Calculated properties

Bi1 Sb2 Sc1 Te6 in Pm, No. 6, 2D sheet, 1-layer / LDA (remark: doubtful) / electron effective mass: 0.26 m_e
In1 N3 Sc1 Y1 in P3m1, No. 156 / GGA-PBEsol / electron effective mass: 0.46 m_e
Cd4 S1 Se2 Te1 in Cm, No. 8 / r²SCAN / electron effective mass: 0.11 m_e
I4 Li3 Na1 in Pm$\bar{3}$m, No. 221 / GGA-PBEsol / electron effective mass: 0.29 m_e
3R-moly disulfide / SCAN / electron effective mass: 0.61 m_e [observed: MoS2 (P63/mmc): electron mass = 0.85 m_e (approximate, electron-doped surface layer, density of order 1e13 cm-2, ARPES)]
As2Se3 in C2/m, sheet, 2 layers / GLLB-SC / electron effective mass: 0.13 m_e
Sb4SeS3I4 in Pm / PBE+D3(BJ) / electron effective mass: 0.33 m_e
Mo1 S7 Te1 W3 in Cm, No. 8 / GLLB-SC / electron effective mass: 0.60 m_e
W2MoS3Se3 in Cm, sheet, 2 layers / PBE+D3(BJ) (remark: doubtful) / electron effective mass: 0.68 m_e
Al1 Ga1 N6 Y4 in R3, No. 146 / GGA-PBEsol / electron effective mass: 0.33 m_e
Bi1 Cl8 Hg3 S2 Sb1 in Cm, No. 8 / rVV10 / electron effective mass: 1.53 m_e
Lu2 Nb1 O8 Ta1 in Immm, No. 71 / GGA-PBE (remark: doubtful) / electron effective mass: 1.04 m_e
Br4 Cd3 Cl2 in P$\bar{1}$, No. 2, 2D sheet, 1-layer / r2SCAN+D4 / electron effective mass: 0.41 m_e
Mg1 O4 Zn3 in Cmc2$_{1}$, No. 36 / AM05 / electron effective mass: 0.22 m_e
Al1 As3 Ga2 In2 P2 in Cm, No. 8 / PBE+D3 / electron effective mass: 0.05 m_e
Ga1 In3 S2 Se2 in P3m1, No. 156 / LDA / electron effective mass: 0.09 m_e
Ge4STe3 in Pm / r2SCAN+rVV10 (remark: doubtful: the gap is so narrow that the bands may be inverted) / electron effective mass: 0.22 m_e
Hf1 O1 S5 Sr2 Zr1 in Cm, No. 8 / GGA-PBE / electron effective mass: 0.35 m_e
Bi1 K2 Nb1 O6 in Fm$\bar{3}$m, No. 225 / revTPSS / electron effective mass: 0.24 m_e
Al1 As3 Ga1 In4 P3 in Cm, No. 8 / TPSS / electron effective mass: 0.04 m_e
Cd1 S1 Se2 Te1 Zn3 in Cm, No. 8 / r²SCAN / electron effective mass: 0.13 m_e
Ge1 O6 Sn1 Zn2 in R3, No. 146 / PBE+D3(BJ) / electron effective mass: 0.20 m_e
Ge1 O7 Sc2 Si1 in Cm, No. 8 / revPBE / electron effective mass: 2.55 m_e
Ga3Te2Se in Cm / PBE+D3(BJ) / electron effective mass: 0.20 m_e
Cl2 Hf1 P2 Zr1 in Pm, No. 6, 2D sheet, thickness of 2 layers / PBE+D3(BJ) (remark: doubtful) / electron effective mass: 5.01 m_e
SiO2 in P6422 / GGA-PBE / electron effective mass: 0.52 m_e [observed: SiO2 (amorphous): electron mass = 0.5 m_e (film, tunnelling effective mass, thermally grown thin oxide, Fowler-Nordheim tunnelling)]
Ca2 Cr1 Mo1 O8 in I$\bar{4}$m2, No. 119 / PBEsol+U (remark: doubtful) / electron effective mass: 1.63 m_e
HfZrS3Se in Pm / rev-vdW-DF2 (remark: doubtful) / electron effective mass: 0.53 m_e
F4 Mg1 Zn1 in P$\bar{4}$2$_{1}$m, No. 113 / GGA-PBEsol / electron effective mass: 0.49 m_e
Cd6 S3 Se1 Te2 in P31m, No. 157 / revPBE / electron effective mass: 0.08 m_e
Se2 Sn1 Zn1 in R3m, No. 160 / revPBE+D3(BJ) / electron effective mass: 0.35 m_e
La8O4Se7S in P1 / GGA-PBEsol (remark: doubtful) / electron effective mass: 1.41 m_e